DFT results

| Crystal | Space group | System | Functional | Remark | Result |
|---|---|---|---|---|---|
| Sr4SiGeO8 | F222 | +2.25% shear strain between [100] and [001] | r²SCAN+SOC | - | calculated band gap 4.30 eV |
| RbLiMg3O4 | Cm, no. 8 | - | SevenNet-0+D3(BJ) (machine-learned potential) | - | formation energy -2.35 eV per atom |
| K3Ag3Sb2 | R-3m, no. 166 | - | DFT-PBEsol | - | calculated smallest direct gap 1.107 eV |
| zinc blende gallium arsenide | - | +3.6% uniaxial strain along [111], other dimensions held | DFT (LDA) | - | energy relative to the unstrained cell 12.79 meV/atom; uniaxial stress, positive in tension 4.906 GPa |
| V3Ag4 | P6/mmm | on the lattice of V3Pd4 | DFT-r2SCAN | - | resistivity at 300 K 46.6 μΩ cm |
| LaYC4 | Cmmm | - | DFT-r2SCAN | - | density of states within about 0.2 eV of the Fermi level 0.289 states/eV per atom |
| Co2NiAl3 | P4/mmm, no. 123 | - | BEEF-vdW | - | volume 11.8 Å³ per atom |
| NbVMo2 | Fm-3m, no. 225 | - | rev-vdW-DF2 | - | calculated band gap 0.00 eV |
| Mn2CoB2 | Cmmm, no. 65 | - | PET-OMat-S (machine-learned potential) | - | shear modulus (Hill average) 121.0 GPa; Young's modulus (Hill average) 305.0 GPa; Poisson's ratio (Hill average) 0.260; longitudinal speed of sound in a polycrystal 7.278 km/s; transverse speed of sound in a polycrystal 4.143 km/s; elastic Debye temperature 659.8 K |
| Sn2PbSi | P-6m2 | -2% uniaxial strain along [0001] | DFT-r2SCAN | - | energy relative to the unstrained cell 3.307 meV/atom; uniaxial stress, positive in tension -1.754 GPa |
| Sc2Pt2BiSb | P-4m2, no. 115 | - | SCAN | doubtful: it includes the strain energy of another functional's geometry | energy of mixing from ScPtSb and ScPtBi in the F-43m structure 0.814 meV/atom |
| Sc2HfAg | P4/mmm | - | DFT-PBEsol | - | lowest optical phonon at the zone centre (negative if imaginary) 89.58 cm⁻¹; resistivity from phonons at 300 K (in the basal plane) 27.87 μΩ cm; resistivity from phonons at 300 K (along c) 38.92 μΩ cm; electron-phonon coupling constant λ 0.435; electrons' mean free path at 300 K 4.342 nm |